{"formula": "aluminum nitride AlN", "case": "complex of a germanium atom occupying an aluminum lattice site and a vacancy on the nitrogen sublattice, charge -3, spin 1/2, about Cs symmetry, nucleus: Al with 4 N at 1.81 to 1.94 Å, 3.27 Å from the atom with the most spin, mean of 2 alike", "xc": "HSE06", "remark": "the isotropic part lacks core polarization", "isotropic hyperfine parameter a for ²⁷Al [MHz]": -4.51, "²⁷Al dipolar hyperfine coupling b (A_∥ = a_iso + 2b) [MHz]": 0.22}
{"formula": "alpha-Al₂O₃", "sg": "R-3c", "case": "complex of a magnesium atom occupying an aluminum lattice site and an yttrium atom occupying an aluminum lattice site, charge 0, spin 1/2, about C1 symmetry, nucleus: Al with 6 O at 1.80 to 1.99 Å, 1.97 Å from the atom with the most spin", "xc": "PBEsol on HSE06 geometries", "remark": "the isotropic part lacks core polarization", "isotropic hyperfine parameter a for ²⁷Al [MHz]": -12.5, "²⁷Al dipolar hyperfine coupling b (A_∥ = a_iso + 2b) [MHz]": -0.55}